Simulation summary

Compound & Symmetry & Method & Remark & Highest zone-center phonon [cm⁻¹] \\
\hline
AgCu5Zn4 & P4/mmm & PBEsol & without LO-TO splitting & 212 \\
Pb$_{3}$SnSe$_{2}$Te$_{2}$ & No. 8 & PET-OMat-S (machine-learned potential) & without LO-TO splitting & 123 \\
Ni$_{8}$P & No. 139 & PET-OMat-S (machine-learned potential) & without LO-TO splitting & 290 \\
V$_{4}$Cr & No. 166 & PBEsol & without LO-TO splitting & 280 \\
Zr$_{2}$Zn$_{3}$ & No. 63 & MACE-MPA-0 (machine-learned potential) & without LO-TO splitting & 230 \\
LaSc$_{2}$Ga$_{4}$ & No. 71 & PBEsol & without LO-TO splitting & 244 \\
Ag₂CuSnSe₄ & I4̄ & MACE-MPA-0 (machine-learned potential) & without LO-TO splitting & 190 \\
PdNi & No. 156 & MEAM (force field) & without LO-TO splitting & 262 \\
SrRuRhP2 & I-4m2 & PBEsol & without LO-TO splitting & 399 \\
AsSeCl & No. 12 & PBEsol+D3 & without LO-TO splitting & 280 \\
Ti$_{4}$IrCu & No. 123 & SevenNet-l3i5 (machine-learned potential) & without LO-TO splitting & 297 \\
ScMo$_{5}$ & No. 65 & PBEsol & without LO-TO splitting & 288 \\
W3Mo4 & C2/m & MACE-MPA-0 (machine-learned potential) & without LO-TO splitting & 237 \\
Pt4PdZn5 & P4/mmm & PET-MAD-S 1.6 (machine-learned potential) & without LO-TO splitting & 222 \\
Pd$_{5}$Ag$_{4}$ & No. 139 & PET-MAD-S 1.6 (machine-learned potential) & without LO-TO splitting & 171 \\
SrCa$_{2}$O$_{3}$ & No. 164 & PBEsol & without LO-TO splitting & 492 \\
Sc$_{3}$Mn$_{2}$PdGe$_{3}$ & No. 38 & MACE-MPA-0 (machine-learned potential) & not the ground state; without LO-TO splitting & 246 \\
PdNi$_{3}$In$_{6}$ & No. 156 & SevenNet-0 (machine-learned potential) & without LO-TO splitting & 187 \\
Pd$_{13}$Sn$_{2}$ & No. 2 & PBEsol & without LO-TO splitting & 212 \\
Sr$_{3}$Au$_{4}$Al$_{2}$ & No. 12 & PBEsol & without LO-TO splitting & 266 \\
BaAuSn & No. 187 & r²SCAN & doubtful: it relaxed to a cell whose proportions differ from the given one's by over 8%; without LO-TO splitting & 137 \\
InGa$_{3}$P$_{3}$Sb & No. 156 & PBEsol & without LO-TO splitting & 362 \\
Pb$_{2}$HgS$_{2}$I$_{2}$ & No. 12 & PBEsol & without LO-TO splitting & 356 \\
ScZr$_{7}$ & No. 71 & PET-OMAD-S (machine-learned potential) & without LO-TO splitting & 176 \\